At the DFT-r2SCAN level, TaCo intermetallic (space group P4/nmm) shows a magnetic moment per atom of 0.63 μB/atom.
At the DD-RSH-CAM level, C<sub>6</sub>H<sub>6</sub>Cl<sub>6</sub>FeO<sub>9</sub>Ru<sub>2</sub> (space group P-1) shows a magnetic moment per atom of 0.13 μB/atom.
At the DFT-PBEsol level, Rh<sub>5</sub>Mn intermetallic (space group P-3m1) shows a magnetic moment per atom of 0.18 μB/atom.
According to LDA+U, Rb<sub>3</sub>CrO<sub>4</sub> (rubidium chromium oxide) (space group I-42m) has a magnetic moment per atom of 0.12 μB/atom.
At the LAK level, Mg<sub>4</sub>MnCd<sub>3</sub>S<sub>4</sub>Te<sub>4</sub> (space group Cm) (uniaxial strain ε = +3% along [010]) shows a magnetic moment per atom of 0.31 μB/atom.
At the PBEsol+SOC level, SrLaFe<sub>2</sub>O<sub>5</sub> (strontium lanthanum iron oxide) (space group P4/mmm) shows a magnetic moment per atom of 0.83 μB/atom.
At the DFT-HSE06 level, Co2BiO6 (space group P-31m) shows a magnetic moment per atom of 0.11 μB/atom.
At the DFT-PBEsol level, CoPd<sub>3</sub> intermetallic (space group I4/mmm) shows a magnetic moment per atom of 0.73 μB/atom. As measured, CoPd3 (phase not stated) has a saturation moment per atom of 0.85 μB (extrapolated to 0 K and infinite field, magnetic induction).